First-principles data

Formula & Space group & Case & Method & Density of states within about 0.4 eV of the Fermi energy [states/eV per atom] \\
\hline
triclinic Mo3VS3Te5 & P1 & tantalum incorporated on the molybdenum sublattice (Ta_Mo) (site 1 of 3), 1 in 6 & HSE06 & 0.326 \\
MgNiSi3 & I4mm & neutral Si-on-Mg antisite, 25-atom cell & HSE06 & 0.227 \\
rhombohedral Nb2AuC & R-3m & - & HISS & 0.426 \\
Ba2Ir3AgSn4 & P-4m2 & neutral Sn vacancy (site 3 of 3), 30-atom cell & r2SCAN & 0.565 \\